Computed values

According to PBEsol, the Ba-Au compound BaAu$_2$ (#191) has a θ$_D$ from the mean sound velocity of 143.7 K.
According to r2SCAN, Au4CuGa (Cmmm) has a θ$_D$ from the mean sound velocity of 154.3 K.
At the PBEsol level, TiZrCN (P4/mmm) shows a θ$_D$ from the mean sound velocity of 816.1 K.
At the r2SCAN level, Pt6Cu3AlIn2 (C2/m) shows a θ$_D$ from the mean sound velocity of 287.2 K.
At the PBEsol level, the Mo-Co compound MoCo (#62) shows a θ$_D$ from the mean sound velocity of 469.9 K.
At the r2SCAN level, the Zr-Co-Ni compound ZrCoNi (#63) shows a θ$_D$ from the mean sound velocity of 364.4 K.
According to r2SCAN, Sc2TiIn (P4/mmm) (on the lattice of Sc2ZrIn) has a θ$_D$ from the mean sound velocity of 315.9 K.
At the PET-OMat-S (machine-learned potential) level, the Mn-Cu-Sn compound MnCuSn (#62) shows a θ$_D$ from the mean sound velocity of 228.7 K.